DFT results

Task: estimate the r²SCAN+D3(BJ) result for HfTi2Te6 [P-31m] (P-31m atomic arrangement with 33% mixed pairs).
Answer: D_calc 6.836 g/cm^3, ⟨dNN⟩ 2.788 Å, lattice constant a 6.662 Å and unit cell dimension c 13.14 Å

Q: What does DFT-r2SCAN give for TiAl3N4 [Pm-3m]?
A: The D_calc is 4.428 g/cm^3, the ⟨dNN⟩ is 2.054 Å, the lattice constant a is 4.108 Å and the average nearest-neighbor distance at the 6-coordinate Ti site is 2.054 Å.

Task: estimate the DFT-r2SCAN result for HfTiNbGe [P4mm].
Answer: D_calc 9.200 g/cm^3, ⟨dNN⟩ 2.822 Å, lattice constant a 3.427 Å, unit cell dimension c 6.024 Å and average nearest-neighbor distance at the 14-coordinate Ge site 3.026 Å

Q: What does DFT-r2SCAN give for Ta2InSe2S2 [Cc] (Cc atomic arrangement with 57% mixed pairs)?
A: The D_calc is 6.950 g/cm^3, the ⟨dNN⟩ is 2.564 Å, the lattice constant a is 6.834 Å, the b lattice parameter is 16.50 Å, the unit cell dimension c is 6.838 Å and the angle between the a and c axes of the conventional cell is 120.0 °.